compound; space group; case; method; remark; result
Ti2InN; -; (11-20) film, about 9 Å thick (on the ordered crystal's own axes), with Ga for the outermost In; GGA-PBEsol; -; density of states within about 0.2 eV of the Fermi level 0.591 states/eV per atom
tetragonal Ir1 Pd2 Zn5; I4/mmm; (100)-oriented surface, 5.8 Å film; BLYP; doubtful; density of states within about 0.2 eV of the Fermi level 0.321 states/eV per atom
trigonal Au2 Ca1 Ga2 Sr1; P-3m1; (11-20)-oriented surface, 9.1 Å film; HISS; -; density of states within about 0.2 eV of the Fermi level 0.469 states/eV per atom
CrFe3Ir4; I4/mmm; (100) surface, 5.6 Å film; GGA-PBEsol; doubtful; "density of states within about 0.2 eV of the Fermi level 1.202 states/eV per atom; spin polarisation near the Fermi level -0.23 %; largest spin moment on one atom 2.761 μB"